We ran r2SCAN ΔSCF on amorphous InGaZnO4 of low density (5.53 g/cm³) (defect-free, quenched sample 2) (remark: such values missed their lab check; a learned potential made the glass) and found that its change in the mean binding-energy difference O 1s less In 3d (relative to crystalline In2O3) is 0.26 eV, its change in the mean binding-energy difference O 1s less Ga 2p (relative to crystalline β-Ga2O3) is -0.20 eV and its change in the mean binding-energy difference O 1s less Zn 2p (relative to crystalline ZnO) is -0.32 eV.